## Ca11Si4O18S in I4/mmm
r²SCAN results
density of states effective mass for electrons: 0.48 m_e
300 K effective density of conduction-band states N_C: 8.2e+18 cm^-3
energy offset of the second conduction band from the first: 1.08 eV
hole effective mass m_p*: 1.5 m_e
density of states effective mass of holes: 5.9 m_e
VB effective density of states at room temperature: 3.6e+20 cm^-3

## AgMoO2(AsO4) in P212121
r²SCAN results
density of states effective mass for electrons: 3.5 m_e
300 K effective density of conduction-band states N_C: 1.6e+20 cm^-3
energy offset of the second conduction band from the first: 0.00 eV
hole effective mass m_p*: 15 m_e
density of states effective mass of holes: 18 m_e
VB effective density of states at room temperature: 1.9e+21 cm^-3

## Mn2AlO4 in Pnma
r2SCAN+U results
density of states effective mass for electrons: 1.9 m_e
300 K effective density of conduction-band states N_C: 6.7e+19 cm^-3
energy difference from the first conduction band to the next with the same spin: 0.55 eV
hole effective mass m_p*: 3.5 m_e
density of states effective mass of holes: 7.0 m_e
VB effective density of states at room temperature: 4.6e+20 cm^-3

## Cd2CoBr6 in P-31m
r2SCAN+U+rVV10 results
density of states effective mass for electrons: 2.7 m_e
300 K effective density of conduction-band states N_C: 1.1e+20 cm^-3
energy difference from the first conduction band to the next with the same spin: 0.66 eV
hole effective mass m_p*: 4.4 m_e
density of states effective mass of holes: 13 m_e
VB effective density of states at room temperature: 1.2e+21 cm^-3

## C18H22MgO14 in P-1
r2SCAN+rVV10 results
density of states effective mass for electrons: 2.6 m_e
300 K effective density of conduction-band states N_C: 1e+20 cm^-3
energy offset of the second conduction band from the first: 0.16 eV
hole effective mass m_p*: 6.4 m_e
density of states effective mass of holes: 5.0 m_e
VB effective density of states at room temperature: 2.8e+20 cm^-3

## Sr2ScAsO6 in Fm-3m
r²SCAN results
density of states effective mass for electrons: 1.2 m_e
300 K effective density of conduction-band states N_C: 3.1e+19 cm^-3
energy offset of the second conduction band from the first: 1.11 eV
hole effective mass m_p*: 1.9 m_e
density of states effective mass of holes: 5.4 m_e
VB effective density of states at room temperature: 3.2e+20 cm^-3

## AcCuIrO5 in P-1
r²SCAN results
density of states effective mass for electrons: 6.8 m_e
300 K effective density of conduction-band states N_C: 4.5e+20 cm^-3
energy difference from the first conduction band to the next with the same spin: 0.00 eV
hole effective mass m_p*: 2.4 m_e
density of states effective mass of holes: 4.7 m_e
VB effective density of states at room temperature: 2.6e+20 cm^-3

## KNpTaO6 in Imma
r²SCAN results
density of states effective mass for electrons: 3.9 m_e
300 K effective density of conduction-band states N_C: 1.9e+20 cm^-3
energy difference from the first conduction band to the next with the same spin: 0.00 eV
density of states effective mass of holes: 39 m_e
VB effective density of states at room temperature: 6.1e+21 cm^-3
spacing between the uppermost valence band and the next one of like spin: 0.00 eV

## Tl2Y2UTe6 in C2/m
r2SCAN+rVV10 results
density of states effective mass for electrons: 6.4 m_e
300 K effective density of conduction-band states N_C: 4e+20 cm^-3
energy difference from the first conduction band to the next with the same spin: 0.00 eV
hole effective mass m_p*: 1.8 m_e
density of states effective mass of holes: 1.6 m_e
VB effective density of states at room temperature: 5e+19 cm^-3

## KRaBiO4 in I4mm
r²SCAN results
density of states effective mass for electrons: 0.65 m_e
300 K effective density of conduction-band states N_C: 1.3e+19 cm^-3
energy offset of the second conduction band from the first: 4.06 eV
hole effective mass m_p*: 5.1 m_e
density of states effective mass of holes: 13 m_e
VB effective density of states at room temperature: 1.2e+21 cm^-3

## ZnNiTe3O8 in C2
r2SCAN+U results
density of states effective mass for electrons: 3.9 m_e
300 K effective density of conduction-band states N_C: 1.9e+20 cm^-3
energy difference from the first conduction band to the next with the same spin: 0.03 eV
hole effective mass m_p*: 10 m_e
density of states effective mass of holes: 7.3 m_e
VB effective density of states at room temperature: 5e+20 cm^-3

## K2ZnCl4 (potassium tetrachlorozincate) in Pnma
r2SCAN+rVV10 results
density of states effective mass for electrons: 0.45 m_e
300 K effective density of conduction-band states N_C: 7.7e+18 cm^-3
energy offset of the second conduction band from the first: 0.76 eV
hole effective mass m_p*: 1.6 m_e
density of states effective mass of holes: 3.0 m_e
VB effective density of states at room temperature: 1.3e+20 cm^-3